Computed values

hexagonal ScTiTaMoC$_4$ in No. 186 by r2SCAN => formation energy from the elements -0.66 eV per atom
Cu3Zn2Ga in P4/mmm by PBEsol => formation energy from the elements -0.09 eV per atom
Ag2TaNbO6 in R3 by r2SCAN => formation energy from the elements -2.15 eV per atom
InGaSe3 in P61 by r2SCAN+rVV10 => formation energy from the elements -0.69 eV per atom
cubic ScAuSi in No. 216 by r2SCAN => formation energy from the elements -0.74 eV per atom
rhombohedral InBO$_2$ in No. 161 by r2SCAN => formation energy from the elements -1.86 eV per atom
monoclinic HfTeS in No. 12 by r2SCAN => formation energy from the elements -1.42 eV per atom
6H-AlAs in No. 186 by r2SCAN => formation energy from the elements -0.62 eV per atom; vs measured: AlAs (F-43m): formation enthalpy = -116.3 kJ/mol (298.15 K)
tetragonal PaCoC$_2$ in No. 129 by r2SCAN => formation energy from the elements -0.30 eV per atom
triclinic Pb$_2$GeTa$_4$O$_{13}$ in No. 1 by r2SCAN => formation energy from the elements -2.62 eV per atom
tetragonal Li$_4$NbO$_4$ in No. 87 by r2SCAN => formation energy from the elements -2.31 eV per atom
monoclinic Hf$_2$Ni$_4$Cu in No. 12 by r2SCAN => formation energy from the elements -0.34 eV per atom
Cu37Ga9Si6 in R3m by r2SCAN => formation energy from the elements -0.07 eV per atom
Ba2LaAuO6 in R-3 by r2SCAN => formation energy from the elements -2.26 eV per atom
rhombohedral YRh(BO$_3$)$_2$ in No. 148 by r2SCAN => formation energy from the elements -2.54 eV per atom
cubic Rb$_2$BiTaO$_6$ in No. 225 by HSE06 => formation energy from the elements -1.80 eV per atom
orthorhombic Sr$_2$AuScO$_4$ in No. 74 by r2SCAN => formation energy from the elements -2.73 eV per atom
hexagonal TiNbB$_4$ in No. 191 by r2SCAN => formation energy from the elements -0.95 eV per atom
Ti3Rh3SiP2 in P-62m by r2SCAN+rVV10 => formation energy from the elements -1.18 eV per atom
triclinic TlInF$_6$ in No. 1 by r2SCAN => formation energy from the elements -2.36 eV per atom
rhombohedral Bi$_3$Fe$_5$O$_{12}$ in No. 161 by r2SCAN+U => formation energy from the elements -1.50 eV per atom
NbGe2 in Cmcm by r2SCAN => formation energy from the elements -0.18 eV per atom; vs measured: NbGe2 (P6222): formation enthalpy = -20.8 kcal/mol (298 K)
TaC in P63/mmc by r2SCAN+rVV10 => formation energy from the elements -0.71 eV per atom; vs measured: TaC (Fm-3m): formation enthalpy = -143.6 kJ/mol (298 K)
trigonal Mo$_4$Al$_3$Ge$_5$ in No. 153 by r2SCAN => formation energy from the elements -0.23 eV per atom
tetragonal Cs$_4$MgBi$_2$ in No. 140 by r2SCAN => formation energy from the elements -0.46 eV per atom
BiV2SbO8 in C2 by r2SCAN => formation energy from the elements -2.06 eV per atom
Sc4SbSeBr4 in P-3m1 by r2SCAN => formation energy from the elements -1.67 eV per atom
tetragonal PaMnCSb in No. 129 by r2SCAN => formation energy from the elements -0.48 eV per atom
orthorhombic Fe$_{13}$Ga$_3$ in No. 38 by r2SCAN => formation energy from the elements -0.08 eV per atom
monoclinic LiSrAlSb$_2$ in No. 10 by r2SCAN => formation energy from the elements -0.81 eV per atom
orthorhombic GaAl$_2$BO$_6$ in No. 33 by r2SCAN => formation energy from the elements -2.81 eV per atom
orthorhombic SrNb$_2$O$_4$ in No. 57 by r2SCANh => formation energy from the elements -2.88 eV per atom